Within PBEsol+DMFT, FeMnNi₂ (space group P4/mmm) ((1+1) SL) (remark: not the ground state) is found to have a largest lasting moment of a d shell in the paramagnet of 2.756 μB and a largest instantaneous moment of a d shell of 3.158 μB.

Within PBEsol+DMFT, Pd₃CoFe (space group R3m) is found to have a largest lasting moment of a d shell in the paramagnet of 2.770 μB and a largest instantaneous moment of a d shell of 2.923 μB.

GaMgTi (space group P6₃/mmc) was studied in PBEsol+DMFT, where its largest lasting moment of a d shell in the paramagnet equals 0.276 μB, its largest instantaneous moment of a d shell equals 1.737 μB and its mass enhancement of the quasiparticles equals 1.309.

Within PBEsol+DMFT, AuNi₃ (space group C2/m) is found to have a largest lasting moment of a d shell in the paramagnet of 0.395 μB, a largest instantaneous moment of a d shell of 1.029 μB and a mass enhancement of the quasiparticles of 2.628.